Simulation summary

Calculations on Ru (ruthenium) in Fm-3m (compressive loading in the [110] direction, uniaxial stress state) with r2SCAN (remark: past the first instability in r2SCAN) yield a shortest Ru-Ru distance (among the unstrained crystal's neighbours, at the highest stress) of 2.28 Å and a longest Ru-Ru distance (among the unstrained crystal's neighbours, at the highest stress) of 2.74 Å.